formula; symmetry; method; net magnetization [μB per atom]
ordered CoIn0.5Al0.5O3; Fdd2, orthorhombic; r2SCAN+U; 0.00
Sr2ZnCoO4; P6_3/mmc, hexagonal; r2SCAN+U; 0.00
Cs2NiFeO4; P-1, triclinic; r2SCAN+U; 0.00
LaCo2AlO5; P1; r2SCAN+U; 0.00